{"formula": "O3STe2", "sg": "#4", "xc": "r²SCAN+rVV10", "average volume per atom [Å³ per atom]": 19.5}
{"formula": "Ni2Pt3", "sg": "#2", "xc": "DFT-r2SCAN", "net magnetization [μB/atom]": 0.58}